DFT results

[r2SCAN] interstitial F at the Σ5 (310)[001] symmetric tilt grain boundary in rock-salt TiN, area per solute atom of 0.57 nm² (remark: not checked against measurements): interstitial segregation energy from bulk TiN at the lowest-energy segregation site (negative if exothermic) = -5.39 eV